Computed values

InFeO₃(0001) slab (space group R32, #155)
functional: r²SCAN
γ_surf: 1.24 J m-2

CdMgNd₂Fr₂Po₆(100) slab (space group Amm2, #38)
functional: r²SCAN
remark: perhaps lowered by a distortion
γ_surf: 0.33 J m-2

aluminium orthophosphate (AlPO₄) (space group P2₁, #4), (110) surface
functional: r²SCAN
γ_surf: 0.68 J m-2

GaCuLa₂O₆(011̄8) slab (space group R32, #155)
functional: r²SCAN+U
γ_surf: 1.21 J m-2

CuMg₈As₆(112̄1) slab (space group P31m, #157)
functional: r²SCAN
γ_surf: 0.55 J m-2

GaSbSe (space group Pm), (10-1) surface
functional: r²SCAN
remark: may be polar
γ_surf: 0.29 J m-2

Nb2Tc (space group I4/mmm), (105) surface
functional: r²SCAN
γ_surf: 2.94 J m-2

GaPd₆V(113) slab (space group P4/mmm, #123)
functional: r²SCAN
γ_surf: 1.62 J m-2

bismuth indate (BiInO₃) (space group C2/c, #15), (111) surface, alternative termination
functional: r²SCAN
γ_surf: 0.82 J m-2

VAcGe₃(112̄0) slab (space group P6₃/mmc, #194)
functional: PBEsol
γ_surf: 1.26 J m-2

barium titanium trisulfide (BaTiS₃) (space group Cc, #9), (100) surface
functional: r²SCAN
γ_surf: 0.42 J m-2

Fr₂Te(211) slab (space group Fm3̄m, #225)
functional: r²SCAN+rVV10
γ_surf: 0.26 J m-2

CaSbAs₂(101) slab (space group P1̄, #2)
functional: r²SCAN+rVV10
γ_surf: 0.62 J m-2

vanadium(II) oxide (VO) (space group Pbcm, #57), (013) surface
functional: r²SCAN
γ_surf: 2.01 J m-2

chlorocyanogen (CNCl) (space group Pmmn, #59), (210) surface
functional: r²SCAN+rVV10
γ_surf: 0.11 J m-2

NaBi (space group P4/mmm), (211) surface
functional: r²SCAN+rVV10
γ_surf: 0.44 J m-2

Co₂Mn₃Si(111) slab (space group Fd3̄m, #227)
functional: r²SCAN
γ_surf: 2.06 J m-2

hafnium(III) nitride (HfN) (space group P6₃/mmc, #194), (202̄1) surface
functional: r²SCAN
γ_surf: 2.12 J m-2

CoCs₂Br₄(210) slab (space group Pnma, #62)
functional: r²SCAN+rVV10
γ_surf: 0.21 J m-2

Li2FeN2 (space group Ibam), (110) surface
functional: PBEsol
γ_surf: 0.82 J m-2

MnTi₁₀HfB₂₄(203) slab (space group Cmmm, #65)
functional: r²SCAN
γ_surf: 3.26 J m-2

NdW2O7 (space group Cmcm), (100) surface
functional: r²SCAN
γ_surf: 0.10 J m-2

Zn₅MnO₁₁H₆F(101̄1) slab (space group P3m1, #156), ISPIN = 1
functional: r²SCAN
remark: may be polar
γ_surf: 0.48 J m-2

Al₂Sr₂SiO₇(100) slab (space group P2₁, #4)
functional: r²SCAN
γ_surf: 1.23 J m-2

RuFeSr₂O₆(001) slab (space group P1, #1)
functional: r²SCAN
remark: may be polar
γ_surf: 1.25 J m-2

Sb₄Te₂S(101̄7) slab (space group R3̄m, #166)
functional: r²SCAN+rVV10
remark: perhaps lowered by a distortion
γ_surf: 0.45 J m-2

TaCs₉As₈I₆(102) slab (space group P4, #75)
functional: r²SCAN+rVV10
γ_surf: 0.17 J m-2

Fe₈Mn(100) slab (space group I4/mmm, #139)
functional: r²SCAN
γ_surf: 2.27 J m-2

magnesium telluride (MgTe) (space group P6₄22, #181), (101̄3) surface
functional: r²SCAN+rVV10
remark: perhaps lowered by a distortion
γ_surf: 0.45 J m-2

tricobalt boride (Co₃B) (space group Cmcm, #63), (112) surface
functional: r²SCAN
γ_surf: 2.57 J m-2

Ni₅Na₄O₁₀(120) slab (space group P1̄, #2)
functional: r²SCAN
γ_surf: 0.67 J m-2

MoFrO₃F(001) slab (space group P4bm, #100)
functional: r²SCAN+rVV10
remark: may be polar
γ_surf: 1.26 J m-2